Simulation summary

HfCoSi in Pnma, (001) surface, 3.5 Å film
functional: BEEF-vdW
electronic DOS in a window of about ±0.2 eV centered on the Fermi energy: 0.881 states/eV per atom

ordered Mg$_{2}$In$_{2.5}$Ga$_{0.5}$ in P4/mmm, no. 123
functional: DFT (LDA)
electronic DOS in a window of about ±0.2 eV centered on the Fermi energy: 0.378 states/eV per atom

(11$\bar{2}$0)-oriented Zr$_{2}$ZnN surface in R$\bar{3}$m, no. 166, 9.8 Å thick
functional: HISS+SOC
electronic DOS in a window of about ±0.2 eV centered on the Fermi energy: 0.372 states/eV per atom

(0 0 1)-oriented Mg$_{4}$YAg surface in Pmma, no. 51, 22.9 Å thick
functional: r2SCAN+SOC
electronic DOS in a window of about ±0.2 eV centered on the Fermi energy: 0.553 states/eV per atom

(0 1 0)-oriented Ag$_{2}$GaS$_{3}$ surface in Cc, no. 9, 17.9 Å thick
functional: DFT-HSE06
electronic DOS in a window of about ±0.2 eV centered on the Fermi energy: 0.490 states/eV per atom

Sr$_{2}$CaAg$_{6}$, (10$\bar{1}$0) slab, approximately 7 Å in thickness, {11-20}-oriented in the parent hexagonal frame, gold in place of the outermost silver
functional: DFT-HSE06
electronic DOS in a window of about ±0.2 eV centered on the Fermi energy: 0.236 states/eV per atom

YPd4Sb2 in P42/mnm, (001) surface, 8.6 Å film
functional: DFT-r2SCAN
electronic DOS in a window of about ±0.2 eV centered on the Fermi energy: 0.617 states/eV per atom

(0 1 0)-oriented RuAgO$_{4}$ surface in P$\bar{1}$, no. 2, 14.4 Å thick
functional: DFT-PBEsol
electronic DOS in a window of about ±0.2 eV centered on the Fermi energy: 0.441 states/eV per atom

HfFeRhAl in F-43m, (110) surface, 4.3 Å film
functional: PBEsol+SOC
electronic DOS in a window of about ±0.2 eV centered on the Fermi energy: 0.970 states/eV per atom
maximum local spin moment: 1.300 Bohr magnetons
magnitude of the largest atomic orbital magnetic moment: 0.058 Bohr magnetons

UPt in Cmcm
functional: WC
electronic DOS in a window of about ±0.2 eV centered on the Fermi energy: 2.201 states/eV per atom
Fermi-surface average of v$_{F}$: 1.318 10⁵ m/s
spin polarization near E$_{F}$: 40.63 %

HfNb$_{6}$Mo$_{2}$, (001) slab, ~9 Å thick, indexed on the ordered crystal's axes, outermost Nb replaced by Ti
functional: DFT-HSE06
electronic DOS in a window of about ±0.2 eV centered on the Fermi energy: 0.734 states/eV per atom

(11$\bar{2}$0)-oriented SrLaPt$_{2}$P$_{2}$ surface in P$\bar{3}$m1, no. 164, 4.1 Å thick
functional: HISS
remark: doubtful
electronic DOS in a window of about ±0.2 eV centered on the Fermi energy: 0.281 states/eV per atom

TaW$_{2}$Mo in F$\bar{4}$3m, no. 216
functional: rev-vdW-DF2
electronic DOS in a window of about ±0.2 eV centered on the Fermi energy: 0.424 states/eV per atom
Fermi-surface average of v$_{F}$: 7.690 10⁵ m/s

(0 1 0)-oriented ScGaAl surface in Pnma, no. 62, 8.1 Å thick
functional: DFT-r2SCAN
electronic DOS in a window of about ±0.2 eV centered on the Fermi energy: 0.575 states/eV per atom

Ga$_{4}$BP$_{4}$Sb in R3m, no. 160
functional: DFT-r2SCAN
electronic DOS in a window of about ±0.2 eV centered on the Fermi energy: 0.084 states/eV per atom

CaMn$_{2}$NP, (100) slab, ~7 Å thick, indexed on the ordered crystal's axes, outermost Mn replaced by Ni
functional: DFT-r2SCAN
electronic DOS in a window of about ±0.2 eV centered on the Fermi energy: 0.570 states/eV per atom
spin polarization near E$_{F}$: -15.50 %
maximum local spin moment: 1.728 Bohr magnetons